Computed values

With r²SCAN, we obtain for the (21-30) Zn<sub>2</sub>InGaO<sub>5</sub> surface in P6<sub>3</sub>/mmc, no. 194 a surface energy per unit area of 1.2 J m-2.